Calculated properties

Task: estimate the MS0 result for a scandium dopant on a tin site (ScSn) (site 2 of 2) in tin(IV) sulfide (space group #166) (sublattice concentration 1/12) (remark: doubtful: it includes the strain energy of another functional's geometry).
Answer: energy of substitution -2.37 eV

Q: What does MACE-MPA-0 (machine-learned potential) give for a copper dopant on an iridium site (CuIr) in iridium dioxide (space group #136) (sublattice concentration 1/16)?
A: The energy of substitution is 0.75 eV.

Q: What does PET-OMAD-S (machine-learned potential) give for Bi substituting for Nb in Nb3Au (space group Pm-3n) (1 in 24)?
A: The energy of substitution is 0.89 eV.

Q: What does HSE06 hybrid DFT give for a gold dopant on a cobalt site (AuCo) (6-fold site) in Hf₄Co₇Si₆ (space group #229) (sublattice concentration 1/14) (remark: doubtful: it includes the strain energy of another functional's geometry)?
A: The energy of substitution is 0.97 eV.

Q: What does r2SCAN meta-GGA give for a mercury dopant on an indium site (HgIn) in LaPd₆In (space group #123) (sublattice concentration 1/4)?
A: The energy of substitution is 1.38 eV.

Task: estimate the HSE06+D3(BJ) result for a phosphorus dopant on a tellurium site (PTe) (site 3 of 3) in SnPt₃S₅Te₃ (space group #1) (sublattice concentration 1/6) (remark: doubtful: it includes the strain energy of another functional's geometry).
Answer: energy of substitution 0.76 eV

Task: estimate the HSE06 hybrid DFT result for a nickel dopant on a lithium site (NiLi) in CsLi₂BiBr₆ (space group #148) (sublattice concentration 1/6) (remark: doubtful: it includes the strain energy of another functional's geometry).
Answer: energy of substitution 2.70 eV

Task: estimate the N12 result for an oxygen dopant on a nitrogen site (ON) in Ti₆N (space group #162) (sublattice concentration 1/4) (remark: doubtful: it includes the strain energy of another functional's geometry).
Answer: energy of substitution -2.05 eV

Q: What does SevenNet-0+D3(BJ) (machine-learned potential) give for an arsenic dopant on a phosphorus site (AsP) in copper(I) tetrathiophosphate (space group #121) (sublattice concentration 1/4)?
A: The energy of substitution is 0.73 eV.

Task: estimate the r²SCAN+D3(BJ)-ATM result for a silicon dopant on a boron site (SiB) in Sr₃B₂O₆ (space group #167) (sublattice concentration 1/8).
Answer: energy of substitution 2.10 eV

Q: What does r²SCAN+rVV10 give for Sc substituting for W (12-fold site) in W (space group Pm-3n) (1 in 32)?
A: The energy of substitution is 1.60 eV.

Task: estimate the r²SCAN+SOC result for a zirconium dopant on an yttrium site (ZrY) in Y₂Co₃Ge (space group #166) (sublattice concentration 1/8).
Answer: energy of substitution -0.28 eV